[r2SCAN] Ni₂ErP₂ in I4/mmm, tetragonal (remark: 4f levels left out): computed band-gap energy = 0.00 eV
[r²SCAN+rVV10] InTmPbBr₆ in P-31c, trigonal (remark: 4f levels left out): computed band-gap energy = 3.33 eV
[HSE06] C₁₀H₆N₂O₄ in C2/c, monoclinic: computed band-gap energy = 3.42 eV
[HSE06] FeOTe in Cmmm, orthorhombic: computed band-gap energy = 0.00 eV
[HSE06] Ca2LaScS4 in P2/m: computed band-gap energy = 0.00 eV
[HSE06] CrSrCs₂Cl₆ in I4/mmm, tetragonal: computed band-gap energy = 3.07 eV
[r²SCAN+U+rVV10] Fe₃Sb₂O₄Br₄ in Cmce, orthorhombic: computed band-gap energy = 2.34 eV
[r2SCAN] Cr₅HgSe₈ in C2/m, monoclinic: computed band-gap energy = 0.00 eV
[HSE06] CrI₂F₂ in Cmmm, orthorhombic: computed band-gap energy = 0.00 eV
[HSE06] SnH₆C₂OSF₂ in P-1, triclinic: computed band-gap energy = 5.09 eV
[HSE06] Pd₁₄Ag₂Te₉ in I4/m, tetragonal: computed band-gap energy = 0.00 eV
[HSE06] CoSrLi₂O₄ in I-42m, tetragonal: computed band-gap energy = 2.90 eV
[HSE06] BiPr₃O₆ in R-3, rhombohedral (remark: 4f levels left out): computed band-gap energy = 3.78 eV
[HSE06] PuNpRb₂S₄ in P2/m, monoclinic: computed band-gap energy = 1.45 eV
[HSE06] Na2SrPuO4 in P2/m: computed band-gap energy = 3.34 eV
[HSE06] NiBiLaBaO₆ in P1, triclinic: computed band-gap energy = 1.91 eV
[r2SCAN] RhNbP₂ in Pnma, orthorhombic: computed band-gap energy = 0.00 eV
[HSE06] HoTb₂Tl₃Se₆ in C2/m, monoclinic (remark: 4f levels left out): computed band-gap energy = 1.71 eV
[HSE06] Hf₂N₂Se in P6₃/mmc, hexagonal: computed band-gap energy = 1.47 eV
[r2SCAN] CrB-type PdZr: computed band-gap energy = 0.00 eV
[HSE06] CuYSrTe₃ in Pnma, orthorhombic: computed band-gap energy = 1.25 eV
[r2SCAN] In₂IrSc₃ in Cmmm, orthorhombic: computed band-gap energy = 0.00 eV
[HSE06] Bi₂EuCa₂ in P-3m1, trigonal: computed band-gap energy = 1.28 eV
[HSE06] Sr2AlWO6 in I4/mmm: computed band-gap energy = 1.20 eV
[HSE06] V₄FeNiO₁₂ in C2, monoclinic: computed band-gap energy = 1.77 eV
[HSE06] CaNpO₈Se₂ in P-1, triclinic: computed band-gap energy = 3.10 eV
[HSE06] C₁₆H₃₀Si₂ in P-1, triclinic: computed band-gap energy = 4.85 eV
[r²SCAN+rVV10] BiBa₆P₂Br₃ in C2/m, monoclinic: computed band-gap energy = 0.75 eV
[r2SCAN] PtNi₁₂Ge₃ in P4/mmm, tetragonal: computed band-gap energy = 0.00 eV
[HSE06] BeGa2S4 in I-4: computed band-gap energy = 3.88 eV
[HSE06] Rb2YbMgBi2 in P-4m2: computed band-gap energy = 1.05 eV
[r2SCAN] PtPd₂Fe in P2₁/m, monoclinic: computed band-gap energy = 0.00 eV